Computed values

Calculations on Na2Cd2AsP (space group P-4m2) with r²SCAN yield a volume of 22.5 Å^3/atom.